First-principles data

* cubic NiSi₂ (#225), -2.25% (110) biaxial strain, out-of-plane dimension fixed: PBEsol resistivity at 300 K 11.3 μΩ cm [lab value: unstrained NiSi2 (Fm-3m): resistivity 50 μΩ cm (approximate)]
* tetragonal CuMgY₂ (#123), constrained to the MgY₂Ag lattice: PBEsol (remark: doubtful) resistivity at 300 K 64.3 μΩ cm
* tetragonal Au₂BaP₄ (#139): PBEsol resistivity at 300 K 162.8 μΩ cm
* Ti2IrSi2 (Immm): r²SCAN resistivity at 300 K 48.5 μΩ cm